First-principles data

Compound & Space group & System & Method & Result & measured \\
\hline
ordered RbTa$_{0.5}$Nb$_{0.5}$O$_{3}$ & #44 & - & HSE06+BSE & binding energy of the lowest zero-momentum exciton 0.466 eV; refractive index at 589 nm including excitonic effects 2.255 & - \\
Na$_{2}$ZnBr$_{4}$ & #65 & -1% equibiaxial strain in (001) & HSE06+BSE & binding energy of the lowest zero-momentum exciton 0.905 eV; energy of the first bright exciton 3.838 eV; refractive index at 589 nm including excitonic effects 1.990 & - \\
Rb$_{2}$SnH$_{5}$F & #107 & uniaxial strain ∥ [100]: +2.25% & HSE06+BSE & binding energy of the lowest zero-momentum exciton 0.934 eV & - \\
Hf$_{2}$CN$_{4}$ & #164 & biaxially strained by +3% in the (0001) plane, cell otherwise fixed & HSE06+BSE & binding energy of the lowest zero-momentum exciton 0.352 eV; refractive index at 589 nm including excitonic effects 2.540 & - \\
C$_{7}$H$_{3}$F$_{2}$N & #11 & at 6 GPa & G0W0+BSE & binding energy of the lowest zero-momentum exciton 1.097 eV; energy of the first bright exciton 4.079 eV; refractive index at 589 nm including excitonic effects 1.852 & - \\
carbon diselenide & #136 & - & HSE06+BSE & binding energy of the lowest zero-momentum exciton 2.216 eV; energy of the first bright exciton 2.609 eV & - \\
K$_{3}$SbO$_{4}$ & #218 & -4.5% equibiaxial strain in (001) & HSE06+BSE & binding energy of the lowest zero-momentum exciton 1.594 eV; energy of the first bright exciton 3.700 eV; refractive index at 589 nm including excitonic effects 1.758 & - \\
Cd$_{2}$BO$_{3}$F & #167 & - & HSE06+BSE & binding energy of the lowest zero-momentum exciton 1.242 eV; energy of the first bright exciton 3.288 eV; refractive index at 589 nm including excitonic effects 1.632 & - \\
PNO$_{2}$F$_{6}$ & #12 & at 2 GPa & G0W0+BSE & binding energy of the lowest zero-momentum exciton 3.159 eV; energy of the first bright exciton 7.642 eV; refractive index at 589 nm including excitonic effects 1.401 & - \\
MgSnP$_{2}$O$_{8}$ & #12 & +0.5% equibiaxial strain in (010) & HSE06+BSE & binding energy of the lowest zero-momentum exciton 0.718 eV; refractive index at 589 nm including excitonic effects 1.787 & - \\
Sr2ScNbO6 & I4/m & - & G0W0+BSE & binding energy of the lowest zero-momentum exciton 0.772 eV; refractive index at 589 nm including excitonic effects 2.154 & - \\
carbon dioxide & #60 & - & HSE06+BSE & binding energy of the lowest zero-momentum exciton 4.556 eV; refractive index at 589 nm including excitonic effects 1.492 & CO2 (cubic): refractive index = 1.4 (at 589 nm, solid CO2) \\